(0001) LaF₃, ligand transfer F* + TiCl4 → Cl* + TiFCl3, which hands Cl to a top La atom (originally bonded to 9 F), 1.33 nm² cell by r2SCAN+rVV10 (remark: other bonds change too; the saddle may be that of another motion) => r(Cl-La) at the TS, bond formed 2.88 Å, r(Ti-F) at the TS, bond formed 1.95 Å, Ti-Cl separation at the saddle point (bond broken in the reaction) 2.48 Å, F-La separation at the saddle point (bond broken in the reaction) 3.71 Å, lower bound on ν‡, the imaginary frequency at the saddle point 46 1/cm